Simulation summary

compound, space group, case, functional, remark, result, measured
ordered Hf0.5Ti0.5Ru, "Fm-3m, #225", +1.2% biaxial strain in the (001) plane, PBEsol, doubtful, mean Fermi velocity ⟨vF⟩ 4.548 10⁵ m/s, -
Al5P2As2Sb, "R3m, #160", -, GFN1-xTB (tight binding), without LO-TO splitting, top zone-centre optical mode 457 cm^-1, -
Mg4Sc4ZnNi, Cmmm, -, SevenNet-l3i5 (machine-learned potential), doubtful: it relaxed to a cell whose proportions differ from the given one's by over 8%, ΔHf -0.2 eV per atom, -
LaTeF, C2/m, -, HSE06, -, calculated VBM–CBM gap 1.6 eV, -
CsKMgSe2, I-4m2, -, AM05, -, onset energy of strong light absorption (abs. coeff. 10/μm) 2.718 eV; reflectivity R(λ = 589 nm) 18.36 %; 589 nm refractive index 2.492; imaginary refractive index (589 nm) 0.125; 193 nm refractive index 1.374; imaginary refractive index (193 nm) 1.295, -
LuNaO2, "P63/mmc, #194", +2% uniaxial strain along [1-100], PBEsol+D3(BJ), -, "relative permittivity εr (electronic contribution, averaged over directions) 3.731; long-wavelength refractive index n∞ averaged over polarisation directions 1.931", -
Ga2InAsSb2, "P3m1, #156", -, rSCAN, -, DOS near EF (about ±0.2 eV) 0.054 states/eV per atom, -
Cd4ZnS4Te, "I-4, #82", -, HSE06, -, calculated VBM–CBM gap 2.0 eV, -
ZrYSb, "P4/nmm, #129", -, SevenNet-0 (machine-learned potential), -, ΔHf -0.8 eV per atom, -
BiZnSrNa, "F-43m, #216", -, mBJ, -, harmonic mean of the directional hole effective masses 0.204 m_e, -
GaLaGe, "P6/mmm, #191", -, r2SCAN, -, "DOS near EF (about ±0.2 eV) 0.282 states/eV per atom; isotropically averaged Drude plasma energy 3.122 eV; bare in-plane plasma frequency ωp,ab 3.344 eV; bare c-axis plasma frequency ωp,c 2.623 eV; ρ0λ averaged over transport directions 29.66 10⁻¹⁶ Ω m²; basal-plane ρλ 27.57 10⁻¹⁶ Ω m²", -
wurtz-stannite ZnAg2SiS4, -, -1% biaxial strain in the (001) plane, r2SCAN, -, unit-cell parameter a 7.250 Å; cell parameter along the b axis 6.974 Å; lattice parameter c 6.494 Å; density ρ 4.425 g/cc; ⟨dNN⟩ 2.247 Å; d_min(S–first shell) 2.118 Å, "unstrained ZnAg2SiS4 (monoclinic, Pc): density = 4.366 g/cm³ (calculated from X-ray cell)"
La6MnZnN2, I4/mmm, -, vdW-DF2, -, calculated VBM–CBM gap 0.0 eV, -
Pt2Hf3SSe9, "P3m1, #156", on the lattice of Hf3Zr2SSe9, HSE06, -, calculated VBM–CBM gap 1.1 eV, -
Ti6Zr3CN2, "C2/m, #12", +2.4% biaxial strain in the (001) plane, PET-MAD-S 1.6 (machine-learned potential), -, E_strain 14.29 meV atom⁻¹; direction-averaged in-plane stress σip (positive for tension) 6.049 GPa, -
Zn2HgMgTe4, "P-4m2, #115", -, r2SCAN+D4, -, me* 0.10 m_e, -
Sc2InAlN4, R-3m, -1.5% biaxial strain in the (0001) plane, r2SCAN, -, lowest Γ-point phonon frequency excluding acoustic modes (imaginary reported as negative) 124.5 cm^-1; directionally averaged lattice thermal conductivity κL at room temperature 12.37 W m-1 K-1; lattice thermal conductivity κ⊥ (normal to c) at room temperature 14.71 W m-1 K-1; c-axis component of the lattice thermal conductivity tensor at room temperature 7.680 W m-1 K-1; average lattice thermal conductivity of the isotopically pure crystal at room temperature 12.38 W m-1 K-1, -
GaInLi2Se4, "I-4, #82", -, PBEsol+D3(BJ), -, mean atomic volume 24 A^3/atom, -
Ni7Cu, Fm-3m, -, MACE-MPA-0 (machine-learned potential), -, lowest Γ-point phonon frequency excluding acoustic modes (imaginary reported as negative) 128.4 cm^-1, -
BaSrFe4P2As2, Amm2, -, PET-OMat-S (machine-learned potential), -, S-wave velocity of the polycrystalline material 2.737 km/s; θD^el 343.3 K, -
Na3HgF6, R3, -, BLYP, without LO-TO splitting, top zone-centre optical mode 378 cm^-1, -
BaVO2H, P4/mmm, -, PBEsol+DMFT, -, calculated VBM–CBM gap 0.0 eV, -
PdIn2, Fm-3m, -, r2SCAN-L, -, DOS near EF (about ±0.2 eV) 0.389 states/eV per atom; mean Fermi velocity ⟨vF⟩ 11.34 10⁵ m/s, -
MgCd2BiClI2, Pm, -, r2SCAN, -, me* 0.15 m_e, -
FeCo3Pd2, P2/m, on the lattice of FeCo3Ni2, HISS, -, magnetic moment 1.7 μB per atom, -
Ba2ZrHfO6, Fm-3m, -, PBEsol, -, lowest Γ-point phonon frequency excluding acoustic modes (imaginary reported as negative) -56.15 cm^-1, -
ZnPbSn2SeTe3, "Amm2, #38", -, B1WC, doubtful: it includes the strain energy of another functional's geometry, mixing energy relative to Pb3ZnSeTe3 and Sn3ZnSeTe3 in the Amm2 structure 0.544 meV atom⁻¹, -
CuYSn, P63mc, -, PBEsol, -, DOS near EF (about ±0.2 eV) 0.165 states/eV per atom, -
InAlN2, I-42d, -1% uniaxial strain along [001], r2SCAN+rVV10, -, calculated minimum direct band gap 1.790 eV, "Al0.5In0.5N (alloy, wurtzite, P63mc): optical gap = 2.56 eV (film, sputtered on sapphire, degenerate n-type 10^20-10^21 cm-3, Burstein-Moss shifted)"
Sn7Ge4Si, "P3m1, #156", +0.8% biaxial strain in the (0001) plane, GFN1-xTB (tight binding), -, E_strain 0.915 meV atom⁻¹; direction-averaged in-plane stress σip (positive for tension) 0.630 GPa, -
Zn2ScSbS3O3, "P1, #1", -, LDA, -, calculated VBM–CBM gap 0.8 eV, -
Pt4Ti2HfAs4, "I-42m, #121", -, PBEsol, doubtful, "relative permittivity εr (electronic contribution, averaged over directions) 20.77; directionally averaged lattice thermal conductivity κL at room temperature 8.842 W m-1 K-1; lattice thermal conductivity κ⊥ (normal to c) at room temperature 9.051 W m-1 K-1; c-axis component of the lattice thermal conductivity tensor at room temperature 8.424 W m-1 K-1; average lattice thermal conductivity of the isotopically pure crystal at room temperature 8.891 W m-1 K-1; long-wavelength refractive index n∞ averaged over polarisation directions 4.557", -